1. a parallel bilayer of MgBr2 on GaSe midway between AbbA BcA and AbbA CaB stacking, sites lettered from the bottom, anions in capitals, strained to a common lattice: DFT (LDA) (remark: not checked against measurements) stacking energy relative to AbbA BcA 11.86 meV per unit cell, perpendicular distance between facing atomic planes of neighbouring layers 3.285 Å, electrostatic potential step Δφ across the slab (vacuum above minus below) 112.1 mV
2. indium gallium oxide (amorphous, 1 In per 5 Ga), O atom (bonded to 3 Ga; 2.95 Å from the defect) at an O vacancy (charge +2; the missing O was bonded to 1 In and 2 Ga; nearest metals Ga at 2.4 Å, Ga at 2.6 Å, In at 2.6 Å, In at 3.0 Å and Ga at 3.1 Å): HSE06 on r2SCAN geometries (remark: such values missed their lab check; a learned potential made the glass; includes a lasting rearrangement of the glass) C_Q (e²qQ/h) of ¹⁷O 6.28 MHz